Calculated properties

formula & case & theory & remark & result \\
\hline
gas-phase reaction CoCl2 + SiH4 → CoHCl + SiH3Cl & - & ωB97M(2)//PBE0-D3(BJ) & not checked against measurements & molar enthalpy of reaction, Δ_rH_m, at 298 K 79.6 kJ/mol \\
Si–N bond-breaking reaction between HF$_2$⁻ and a cluster mimicking silicon nitride (Si(NH$_2$)$_2$(OH)-NH$_2$) under aqueous conditions & 3 further explicit waters, etchant at 1 mol/L, an alternative to the lowest path found, associative path & LC-ωPBE-D3(BJ)/SMD//B3LYP-D4 & this method missed its lab check; ωB97M-V's Si-N barriers are far below those from measured etch rates & Gibbs free energy barrier at 25 °C (largest rise from the reactants or any preceding minimum) 37.3 kJ/mol \\
4H-silicon carbide & pair made of an interstitial O atom and an interstitial N atom (O$_\text{i}$–N$_\text{i}$), in its lowest form at each charge & DD-r2SCAN & not checked against measurements & ΔV$_{rel}$ (q = +2, E$_F$ = E$_V$) 17.0 Å³; Ω$_{rel}$ for q = +2 with E$_F$ at the conduction-band minimum 18.0 Å³; dΔE_f/dε for (001) in-plane biaxial strain (positive in tension), q = +2, ε$_F$ = 0 at the VBM -307 meV/%; minimum ∂E$_{form}$/∂ε over orientations, uniaxial tension along [100] with lateral relaxation, charge state +2, Fermi level at E$_v$ -162 meV/%; maximum strain derivative of the defect formation energy over orientations, uniaxial tension along [100], charge state +2, Fermi level at the VBM -44 meV/% \\
sphalerite-structure Al$_{0.75}$Sc$_{0.25}$N:Lu (4.17 at.% of cations) & stress-free, one quasi-random Al34Sc12Lu2N48 cell & r²SCAN & the same calculation in HSE06 missed its lab check & theoretical E$_g$ (counting any defect levels) 3.3 eV \\